Computed values

According to DFT (r2SCAN), orthorhombic AcPt2In4 [Pnma, No. 62] has a net spin moment of 0.00 μ_B/atom.
According to DFT (r2SCAN), orthorhombic Ce3Os [Pnma, No. 62] has a mean atomic volume of 28.3 Å³ per atom.